{"compound": "diamond cubic Si", "space_group": "Fd-3m", "system": "Ga on Si's site next to Sn on Si's site, charge 0, spin 1/2, about C3v symmetry, nucleus: Si with 4 Si at 2.35 to 2.36 Å, 5.94 Å from the atom with the most spin, mean of 3 alike", "method": "HSE", "remark": "probably depends on the cell's size; the isotropic part lacks core polarization", "isotropic part of the ²⁹Si hyperfine tensor [MHz]": -3.09, "silicon-29 dipolar hyperfine coupling constant (A∥ − A_iso)/2 [MHz]": -1.78}
{"compound": "rutile GeO2", "space_group": "#136", "system": "vacancy on the germanium sublattice, charge -3, spin 1/2, about C1 symmetry, nucleus: O with 2 Ge at 1.91 to 1.92 Å, with the most spin", "method": "HSE", "p-orbital spin population in the atom's PAW sphere [electrons]": 0.715}